DFT results

| Formula | System | Functional | Remark | Result |
|---|---|---|---|---|
| wurtzite GaN with 2.08% B on the cation sublattice | no applied stress, one SQS realization with cell contents Ga$_{47}$BN$_{48}$, uniformly poled (one domain) | r²SCAN | the same calculation in r2SCAN+rVV10 missed its lab check | piezoelectric tensor component d$_{33}$ 2.3 pm/V; piezoelectric tensor component d$_{31}$ -1.2 pm/V; piezoelectric tensor component d$_{15}$ -2.7 pm/V; d$_{33}$,f of a substrate-clamped film along the c axis 1.73 pm/V |
| wurtzite-type GaN with charge-balanced vacancy concentrations of 2.08% on the cation sublattice and 2.08% on the N sublattice | Ga$_{47}$N$_{47}$ supercell, zero stress, monodomain | DFT-LDA | not checked against measurements; the gap is narrow, which makes responses unsure | piezoelectric tensor component d$_{33}$ 3.0 pm/V; piezoelectric tensor component d$_{31}$ -1.7 pm/V; piezoelectric tensor component d$_{15}$ -3.8 pm/V; d$_{33}$,f of a substrate-clamped film along the c axis 2.09 pm/V |
| wurtzite Al$_{0.75}$Sc$_{0.25}$N with 8.33% Mg and 8.33% Ti on the cation sublattice | no applied stress, one SQS realization with cell contents Al$_{28}$Sc$_{12}$Ti$_{4}$Mg$_{4}$N$_{48}$, uniformly poled (one domain) | GGA-PBEsol | the same calculation in r2SCAN+rVV10 missed its lab check | piezoelectric tensor component d$_{33}$ 34.9 pm/V; piezoelectric tensor component d$_{31}$ -12.2 pm/V; piezoelectric tensor component d$_{15}$ -2.4 pm/V; d$_{33}$,f of a substrate-clamped film along the c axis 16.30 pm/V |
| polar orthorhombic (Pca21) HfO2 with V on 3.12% of the cation sites and N on 1.56% of the anion sites | stress-free, one quasi-random Hf31VO63N cell, single domain, axis 1 the long one and 3 along the polarization as counted from fluorite | DFT-LDA | not checked against measurements | piezoelectric tensor component d$_{33}$ -2.7 pm/V; piezoelectric tensor component d$_{31}$ -2.9 pm/V; piezoelectric tensor component d$_{32}$ -2.0 pm/V; piezoelectric tensor component d$_{15}$ -3.3 pm/V; piezoelectric tensor component d$_{24}$ 7.4 pm/V; d$_{33}$,f of a substrate-clamped film along the c axis -4.30 pm/V |
| wurtzite Al0.67Sc0.33N with Ti on 6.25% of the cation sites and compensating vacancies on 2.08% of the cation sites | stress-free, one quasi-random Al28Sc16Ti3N48 cell, single domain | DFT-LDA | the same calculation in r2SCAN+rVV10 missed its lab check | piezoelectric tensor component d$_{33}$ 76.2 pm/V; piezoelectric tensor component d$_{31}$ -25.0 pm/V; piezoelectric tensor component d$_{15}$ -1.2 pm/V; d$_{33}$,f of a substrate-clamped film along the c axis 26.23 pm/V |
| wurtzite ZnO with 25% Ca on the cation sublattice | no applied stress, one SQS realization with cell contents Zn$_{36}$Ca$_{12}$O$_{48}$, uniformly poled (one domain) | r²SCAN | the same calculation in r2SCAN+rVV10 missed its lab check | piezoelectric tensor component d$_{33}$ 32.9 pm/V; piezoelectric tensor component d$_{31}$ -13.7 pm/V; piezoelectric tensor component d$_{15}$ -12.0 pm/V; d$_{33}$,f of a substrate-clamped film along the c axis 12.89 pm/V |
| wurtzite GaN with 4.17% Sr and 4.17% Hf on the cation sublattice | no applied stress, one SQS realization with cell contents Ga$_{44}$Sr$_{2}$Hf$_{2}$N$_{48}$, uniformly poled (one domain) | r²SCAN | the same calculation in r2SCAN+rVV10 missed its lab check | piezoelectric tensor component d$_{33}$ 3.7 pm/V; piezoelectric tensor component d$_{31}$ -1.8 pm/V; piezoelectric tensor component d$_{15}$ -3.4 pm/V; d$_{33}$,f of a substrate-clamped film along the c axis 2.67 pm/V |
| Pca2₁ ZrO$_{2}$ with 12.5% La on cation sites and 6.25% F on anion sites | at zero stress, single quasirandom Zr$_{28}$La$_{4}$O$_{60}$F$_{4}$ supercell without domain walls, tensor axes: 1 long axis, 3 along P (P = 0 in fluorite) | DFT-LDA | not checked against measurements | piezoelectric tensor component d$_{33}$ -2.9 pm/V; piezoelectric tensor component d$_{31}$ -1.0 pm/V; piezoelectric tensor component d$_{32}$ -2.0 pm/V; piezoelectric tensor component d$_{15}$ -1.1 pm/V; piezoelectric tensor component d$_{24}$ 8.7 pm/V; d$_{33}$,f of a substrate-clamped film along the c axis -3.99 pm/V |